According to r²SCAN, InTi$_{2}$ in #63 (-2.25% biaxial strain parallel to (001), zero out-of-plane strain) has a mean distance to the nearest neighbour of 2.753 Å, a shortest distance from In to its first shell of neighbours of 2.818 Å and a longest distance from In to its first shell of neighbours of 3.082 Å.
At the r²SCAN level, In4PAsBi2 in P-42m (on the lattice of In4PAsSb2) shows a mean distance to the nearest neighbour of 2.656 Å and a mean distance from the Bi site to its 4 nearest neighbours of 2.827 Å.
According to r²SCAN, Zr$_{3}$N$_{2}$ in #166 (+2.4% strain along [1$\bar{1}$00], no Poisson relaxation) has a mean distance to the nearest neighbour of 2.300 Å, a shortest distance from N to its first shell of neighbours of 2.300 Å and a longest distance from N to its first shell of neighbours of 2.347 Å.
According to r²SCAN, Al$_{3}$GaBAs$_{5}$ in #160 (at the lattice parameters of InAl$_{3}$BAs$_{5}$) has a mean distance to the nearest neighbour of 2.376 Å and a mean distance from the Ga site to its 4 nearest neighbours of 2.463 Å.
At the r²SCAN level, CoYF$_{6}$ in #148 (at the lattice parameters of InCoF$_{6}$) shows a mean distance to the nearest neighbour of 1.934 Å and a mean distance from the Y site to its 6 nearest neighbours of 2.172 Å.
At the r2SCAN+rVV10 level, ZrHfS$_{2}$Se$_{2}$ in #12 (at the lattice parameters of HfVS$_{2}$Se$_{2}$) shows a mean distance to the nearest neighbour of 2.553 Å and a mean distance from the Zr site to its 6 nearest neighbours of 2.597 Å.
According to r²SCAN, Pb$_{2}$HfGeO$_{8}$ in #35 (at the lattice parameters of HfSn$_{2}$GeO$_{8}$) has a mean distance to the nearest neighbour of 1.945 Å and a mean distance from the Pb site to its 6 nearest neighbours of 2.115 Å.
At the r²SCAN level, Zn$_{4}$AuCu$_{3}$ in #123 (at the lattice parameters of Pt$_{3}$AuZn$_{4}$) shows a mean distance to the nearest neighbour of 2.658 Å and a mean distance from the Cu site to its 12 nearest neighbours of 2.708 Å.
According to r²SCAN, Ba3CaTa2O9 in P-3m1 (+4.5% shear strain between [1-100] and [11-20]) has a mean distance to the nearest neighbour of 2.165 Å, a shortest distance from Ca to its first shell of neighbours of 2.231 Å and a longest distance from Ca to its first shell of neighbours of 2.309 Å.
According to r2SCAN+D3(BJ), BiN2F5 in Immm (+3.6% shear strain between [010] and [100]) has a mean distance to the nearest neighbour of 1.767 Å, a shortest distance from F to its first shell of neighbours of 1.963 Å and a longest distance from F to its first shell of neighbours of 2.139 Å.
At the r²SCAN level, gallium mononitride (+2.4% strain along [1$\bar{1}$00], no Poisson relaxation) shows a mean distance to the nearest neighbour of 1.964 Å, a shortest distance from N to its first shell of neighbours of 1.964 Å and a longest distance from N to its first shell of neighbours of 1.973 Å.
At the r²SCAN level, GaNiV in #107 (at the lattice parameters of VRuGa) shows a mean distance to the nearest neighbour of 2.545 Å and a mean distance from the Ni site to its 14 nearest neighbours of 2.757 Å.
According to r2SCAN+rVV10, GaSb3Se3Te3 in Pm (on the lattice of InSb3Se3Te3) has a mean distance to the nearest neighbour of 2.674 Å and a mean distance from the Ga site to its 6 nearest neighbours of 3.024 Å.
At the r²SCAN level, vanadium disilicide in #70 (-1.5% biaxial strain parallel to (100), zero out-of-plane strain) shows a mean distance to the nearest neighbour of 2.427 Å, a shortest distance from V to its first shell of neighbours of 2.448 Å and a longest distance from V to its first shell of neighbours of 2.653 Å.
At the r2SCAN+rVV10 level, 1T-PtSe2 in P-3m1 (on the lattice of CrSe2) shows a mean distance to the nearest neighbour of 2.474 Å and a mean distance from the Pt site to its 6 nearest neighbours of 2.474 Å.
At the r²SCAN level, PtCaGeSi$_{2}$ in #107 (at the lattice parameters of CaNiGeSi$_{2}$) shows a mean distance to the nearest neighbour of 2.492 Å and a mean distance from the Pt site to its 5 nearest neighbours of 2.348 Å.
According to r²SCAN, TiSnO4 in Cmmm (on the lattice of HfSnO4) has a mean distance to the nearest neighbour of 2.045 Å and a mean distance from the Ti site to its 6 nearest neighbours of 2.032 Å.
At the r²SCAN level, TiRhAu in C2/c (on the lattice of TiRhCu) shows a mean distance to the nearest neighbour of 2.565 Å and a mean distance from the Au site to its 12 nearest neighbours of 2.710 Å.
At the r²SCAN level, NbZn2 in Immm (on the lattice of NbPd2) shows a mean distance to the nearest neighbour of 2.750 Å and a mean distance from the Zn site to its 12 nearest neighbours of 2.800 Å.
According to PBEsol, Hf2PdAg in P4/mmm (on the lattice of Lu2PdAg) has a mean distance to the nearest neighbour of 2.960 Å and a mean distance from the Hf site to its 14 nearest neighbours of 3.184 Å.
According to r²SCAN, TaSr$_{3}$N$_{3}$ in #63 (at the lattice parameters of Ca$_{3}$TaN$_{3}$) has a mean distance to the nearest neighbour of 2.170 Å and a mean distance from the Sr site to its first shell of neighbours of 2.558 Å.
According to r²SCAN, Mg3ZnO4 in R-3m (+1.6% uniaxial strain along [1-100], other dimensions held) has a mean distance to the nearest neighbour of 2.107 Å, a shortest distance from Zn to its first shell of neighbours of 2.139 Å and a longest distance from Zn to its first shell of neighbours of 2.158 Å.
According to r²SCAN, TiAl2Si2 in P-3m1 (on the lattice of ScAl2Si2) has a mean distance to the nearest neighbour of 2.540 Å and a mean distance from the Ti site to its 6 nearest neighbours of 2.799 Å.
According to r²SCAN, MgS in P42/mnm (on the lattice of MgSe) has a mean distance to the nearest neighbour of 2.569 Å and a mean distance from the S site to its 4 nearest neighbours of 2.572 Å.
According to r²SCAN, W3Ta2C5 in P-6m2 (on the lattice of W3Mo2C5) has a mean distance to the nearest neighbour of 2.179 Å and a mean distance from the Ta site to its 6 nearest neighbours of 2.236 Å.
According to r²SCAN, AlIn$_{4}$N$_{5}$ in #160 (-4.5% strain along [1$\bar{1}$00], no Poisson relaxation) has a mean distance to the nearest neighbour of 2.041 Å, a shortest distance from N to its first shell of neighbours of 1.843 Å and a longest distance from N to its first shell of neighbours of 2.165 Å.
At the HSE06+D3 level, C3BrN in P21/m (on the lattice of C3ClN) shows a mean distance to the nearest neighbour of 1.299 Å and a mean distance from the Br site to its first shell of neighbours of 1.762 Å.
According to r²SCAN, Al$_{4}$PAs$_{3}$ in #25 (at the lattice parameters of Ga$_{4}$PAs$_{3}$) has a mean distance to the nearest neighbour of 2.411 Å and a mean distance from the Al site to its 4 nearest neighbours of 2.430 Å.
According to r²SCAN, AlNi$_{2}$Pd in #123 (-1.5% strain along [001], no Poisson relaxation) has a mean distance to the nearest neighbour of 2.561 Å, a shortest distance from Al to its first shell of neighbours of 2.561 Å and a longest distance from Al to its first shell of neighbours of 2.577 Å.
According to r²SCAN, Rb2ThBr2I4 in C2/m (on the lattice of Cs2ThBr2I4) has a mean distance to the nearest neighbour of 3.140 Å and a mean distance from the Rb site to its 11 nearest neighbours of 4.141 Å.
According to HSE06, In3GaAl2N6 in P3m1 (+2.4% biaxial strain in the (0001) plane, other dimensions held) has a mean distance to the nearest neighbour of 1.999 Å, a shortest distance from In to its first shell of neighbours of 2.116 Å and a longest distance from In to its first shell of neighbours of 2.204 Å.
At the r2SCAN+D3(BJ) level, ZrTiTe4 in P2/m (+5.4% shear strain between [010] and [100]) shows a mean distance to the nearest neighbour of 2.799 Å, a shortest distance from Ti to its first shell of neighbours of 2.776 Å and a longest distance from Ti to its first shell of neighbours of 2.798 Å.